Simulation summary

KCu₄S₃ in P4/mmm
functional: phonons alone in PBEsol, at 300 K
electron MFP at 300 K: 4.6 nm

YMgCd₂ in Fm3̄m
functional: phonons alone in PBEsol, at 300 K
electron MFP at 300 K: 13.3 nm

Os₂TiAl in Fm3̄m
functional: phonons alone in PBEsol, at 300 K
electron MFP at 300 K: 6.2 nm

LiPd2H in I4/mmm
functional: phonons alone in PBEsol, at 300 K
electron MFP at 300 K: 23.7 nm

ThBiAs in P4/nmm
functional: phonons alone in PBEsol, at 300 K
electron MFP at 300 K: 15.9 nm

SrCu in P6₃/mmc
functional: phonons alone in PBEsol, at 300 K
electron MFP at 300 K: 17.7 nm

Ca₂NiRhN₂ in Pmmm
functional: phonons alone in PBEsol, at 300 K
electron MFP at 300 K: 20.0 nm

NaIn₂ in Cmcm
functional: phonons alone in PBEsol, at 300 K
electron MFP at 300 K: 8.5 nm

LiCa₂Ga in Fm3̄m
functional: phonons alone in PBEsol, at 300 K
electron MFP at 300 K: 6.3 nm

YIr₂Si₂ in I4/mmm
functional: phonons alone in PBEsol, at 300 K
electron MFP at 300 K: 10.3 nm

RhZn₂ in Cmcm
functional: phonons alone in PBEsol, at 300 K
electron MFP at 300 K: 22.0 nm

YAu₄Si₂ in Cmmm
functional: phonons alone in PBEsol, at 300 K
electron MFP at 300 K: 8.6 nm

TaRh₂Ir in P4/mmm
functional: phonons alone in PBEsol, at 300 K
electron MFP at 300 K: 15.3 nm

Os₂Au₃GaAl₂ in P4/mmm
functional: phonons alone in PBEsol, at 300 K
electron MFP at 300 K: 12.0 nm

Li2PtIn in F-43m
functional: phonons alone in PBEsol, at 300 K
electron MFP at 300 K: 11.2 nm

Mg₃N in P6₃/mmc
functional: phonons alone in PBEsol, at 300 K
electron MFP at 300 K: 11.9 nm

HfCuSn in P63mc
functional: phonons alone in PBEsol, at 300 K
electron MFP at 300 K: 7.4 nm

YZnAl in P63mc
functional: phonons alone in PBEsol, at 300 K
electron MFP at 300 K: 23.1 nm

NaNb₂CS₂ in P3̄m1
functional: phonons alone in PBEsol, at 300 K
electron MFP at 300 K: 3.2 nm

SrPd2As2 in I4/mmm
functional: phonons alone in PBEsol, at 300 K
electron MFP at 300 K: 5.5 nm

Zr₂Tc in I4/mmm
functional: phonons alone in PBEsol, at 300 K
electron MFP at 300 K: 3.3 nm

BaRuIrAs₂ in I4̄m2
functional: phonons alone in PBEsol, at 300 K
electron MFP at 300 K: 4.5 nm

V₇Pt in Pm3̄
functional: phonons alone in r2SCAN, at 300 K
electron MFP at 300 K: 1.9 nm

Na₃Ir₄As₄ in I4̄3m
functional: phonons alone in PBEsol, at 300 K
electron MFP at 300 K: 5.5 nm

NaPd₂In in I4/mmm
functional: phonons alone in PBEsol, at 300 K
electron MFP at 300 K: 29.8 nm

LaNiP in P-6m2
functional: phonons alone in PBEsol, at 300 K
electron MFP at 300 K: 7.3 nm

Lu₂Ni₂Sn in Immm
functional: phonons alone in r2SCAN, at 300 K
electron MFP at 300 K: 5.6 nm

SrPdSb in P6̄m2
functional: phonons alone in PBEsol, at 300 K
electron MFP at 300 K: 7.2 nm

Sc₂OsAg in Fm3̄m
functional: phonons alone in PBEsol, at 300 K
electron MFP at 300 K: 12.3 nm

La2ON in R-3m
functional: phonons alone in PBEsol, at 300 K
electron MFP at 300 K: 8.6 nm

Ti₄AlC₂P in P6̄m2
functional: phonons alone in PBEsol, at 300 K
electron MFP at 300 K: 6.3 nm

Li₃IrPd₂ in P3̄m1
functional: phonons alone in PBEsol, at 300 K
electron MFP at 300 K: 20.9 nm